Computed values

According to HSE06 (relaxed in HSE06), O interstitial in amorphous In-Ga-Zn-O (In:Ga:Zn = 1:4:1) (averaged over sites) (remark: a learned potential made the glass; not checked against measurements; it may sooner change its charge at most sites; a lower hop is often missed) has a lowest single-hop barrier (charge 0, the O-O bond passes to another pair of O) of 1.42 eV.
At the HISS level, F_i in a melt-quenched a-InGaZnO4 model, dT/dt = -3 K/ps during the quench (averaged over sites) (remark: a learned potential made the glass; not checked against measurements; a lower hop is often missed; one hop doesn't show how mobile it is) shows a smallest single-hop migration energy barrier for F at charge -1 of 1.03 eV.
At the HSE06 hybrid DFT level, H interstitial in amorphous In-Si-Zn-O (In:Si:Zn = 3:1:2) (averaged over 6 sites with the hydroxyl O coordinated by 2 In and 1 Zn) (remark: a learned potential made the glass; not checked against measurements) shows a lowest single-hop barrier for proton transfer to another O, charge +1 of 0.72 eV.